DFT results

amorphous HfO₂ film surface with an areal OH density of 6.7/nm², reaction O-H* + Hf(NMe2)4 → O-Hf(NMe2)3* + HNMe2 (Hf(NMe2)4 = tetrakis(dimethylamido)hafnium) at a full inhibitor layer of (dimethylamino)dimethyl(3,3,3-trifluoropropyl)silane (bound by SiMe2(C2H4CF3)(NMe2) + H* → SiC5H10F3* + C2H7N; 1.7 per nm²), 1.19 nm² surface unit cell, gas-phase pressure of 10 Pa
functional: transition-state theory on ωB97M-V//r2SCAN+rVV10
remark: not checked against measurements; a surface atom is drawn up, over an unknown barrier; from a constrained structure, not a true saddle; one patch of a glass that a learned potential made; the top may be a constrained point on the way into the layer; with estimated vibrations
kB T² d ln k/dT for the reaction from the adsorbed state at 250 °C: 1.09 eV
log10(k/s⁻¹) from the adsorbed state at 250 °C: -1.2
log10(k_rev/s⁻¹) at 250 °C: 5.2
log10 of the reactive uptake coefficient at 250 °C: -12.7